First-principles data

We ran HSE06 on a substitutional nitrogen impurity (N_O) in amorphous InGaZnO4 prepared by melt quenching at 270 K/ps (at an O site originally bonded to Ga at 1.84 Å, Zn at 2.05 Å, In at 2.14 Å, Zn at 2.18 Å) (remark: a learned potential made the glass; not checked against measurements, and a related check on crystals missed; a single hole may be bound too weakly; one site in one model) and found that its (+/0) level's depth below the conduction band minimum is 1.35 eV, its (0/-) level's depth below the conduction band minimum is 1.14 eV, its (+/0) level relative to the valence band maximum is 1.02 eV and its (0/-) level relative to the valence band maximum is 1.23 eV.
We ran HISS on Cl_O in amorphous In-Ga oxide (In:Ga = 1:1) (mean over sites) (remark: a learned potential made the glass; not checked against measurements; some of its traps are shallow in r2SCAN, and may ionise in a larger cell) and found that its (+/-) level's depth below the conduction band minimum is -0.49 eV.